Task: estimate the r2SCAN result for a 2D sheet of Bi1 Sb1 Te3.
Answer: calculated band-gap energy 1.09 eV